When Al on Ga's site next to a vacancy of Ga in wurtzite GaN (P63mc) (charge -2, spin 1/2, about C1 symmetry, nucleus: Ga with 4 N at 1.92 to 1.97 Å, 1.92 Å from the atom with the most spin) is calculated with hybrid DFT (HSE06) (remark: the isotropic part lacks core polarization), the gallium-69 contact hyperfine constant is -103 MHz and the ⁶⁹Ga anisotropic hyperfine parameter b (A∥ = a + 2b) is 1.13 MHz.
We ran hybrid DFT (HSE06) on F in an interstitial position in ZnGaInO4 (P2/m, #10) (Ga and Zn ordered in rows, charge 0, spin 1/2, about Cs symmetry, nucleus: Ga with 4 O at 1.81 to 1.86 Å, 1.81 Å from the atom with the most spin) (remark: the isotropic part lacks core polarization) and found that its gallium-69 contact hyperfine constant is -78.9 MHz and its ⁶⁹Ga anisotropic hyperfine parameter b (A∥ = a + 2b) is 1.49 MHz.